First-principles data

Compound & Space group & System & Theory & n-type Seebeck coefficient S (n = 10²¹ cm⁻³, T = 600 K, τ⁻¹ ∝ DOS) [uV/K] & Thermopower at 600 K for hole doping of 10²¹ cm⁻³ in the DOS scattering model [uV/K] \\
\hline
PbBa$_2$RaTe$_4$ & Cmmm & temperature: 600, bands: hse06, doping: 21 & Boltzmann transport with scattering in proportion to the density of states (r2SCAN's bands fitted to HSE06's, with spin-orbit coupling) & -11 & 13 \\
CsCu3O2 & P-3m1 & temperature: 600, bands: hse06, doping: 21 & Boltzmann transport with scattering in proportion to the density of states (r2SCAN's bands fitted to HSE06's, with spin-orbit coupling) & -62 & 96 \\